DFT results

| Formula | Case | Method | Remark | Excess stress per surface in the direction of the 7.13 Å cell edge (positive values tensile) [N/m] | Excess stress per surface transverse to the 7.13 Å cell edge (positive values tensile) [N/m] | Absolute in-plane excess shear stress per surface parallel to the 7.13 Å cell edge [N/m] |
|---|---|---|---|---|---|---|
| cubic-derived (Fm-3m) HfO2 (111) film with 5 layers of metal ions and vacuum on both sides | 44 Å² surface cell, 1 HF added to each of the top and bottom faces | r2SCAN+rVV10 | not checked against measurements; the film left that phase as it relaxed, and what it became depends on the search | 2.86 | 1.37 | 0.39 |